Calculated properties

compound; case; theory; remark; vertical charge transition level above the GaN VBM (charge +2 → +1) [eV]; E_rel (q: +2 → +1, after the vertical transition) [eV]; vertical charge transition level above the GaN VBM (charge +1 → +2) [eV]; E_rel (q: +1 → +2, after the vertical transition) [eV]; mass-weighted structural difference between the equilibrium geometries in charge states +2 and +1 [amu^½ Å]
near-interface N vacancy in SiO2/GaN(1-100); 6.2 Å into the GaN from interface 1, at a site bonded to 4 Ga; DFT-HSE06; "one site in one model; a metastable level; this method missed its lab check"; 1.35; 0.94; -0.37; 0.78; 3.8